Calculated properties

compound; symmetry; functional; result
TiCu₃Ag₅; No. 44; EAM (force field); "arithmetic mean of the Voigt and Reuss shear moduli 36.99 GPa; isotropic Young's modulus in the Voigt–Reuss–Hill (VRH) scheme 100.7 GPa; highest Gamma-point phonon wavenumber of the calculated cell 238.2 1/cm; ΔE_mix vs. I4/mmm TiCu₈ and I4/mmm TiAg₈ 41.48 meV atom⁻¹; νH 0.361; longitudinal wave velocity of the polycrystalline aggregate 4.317 km/s"
TaNb3Ir2Al6; P3m1; PET-OMat-S (machine-learned potential); "arithmetic mean of the Voigt and Reuss shear moduli 94.91 GPa; isotropic Young's modulus in the Voigt–Reuss–Hill (VRH) scheme 238.6 GPa; highest Gamma-point phonon wavenumber of the calculated cell 514.2 1/cm; ΔE_mix vs. P63/mmc Ta₂IrAl₃ and P63/mmc Nb₂IrAl₃ 1.115 meV atom⁻¹; νH 0.257; longitudinal wave velocity of the polycrystalline aggregate 5.722 km/s"
HfZr₃Ir₄Sb₄; No. 111; PET-OMat-S (machine-learned potential); "arithmetic mean of the Voigt and Reuss shear moduli 63.23 GPa; isotropic Young's modulus in the Voigt–Reuss–Hill (VRH) scheme 164.5 GPa; elastic constant C11 228.1 GPa; elastic constant C12 92.56 GPa; elastic constant C13 93.31 GPa; elastic constant C33 222.0 GPa"
Sc₃NiAl₅; No. 189; SevenNet-l3i5 (machine-learned potential); "arithmetic mean of the Voigt and Reuss shear moduli 35.91 GPa; isotropic Young's modulus in the Voigt–Reuss–Hill (VRH) scheme 94.71 GPa; elastic constant C11 131.4 GPa; elastic constant C12 66.39 GPa; elastic constant C13 71.68 GPa; elastic constant C33 105.1 GPa"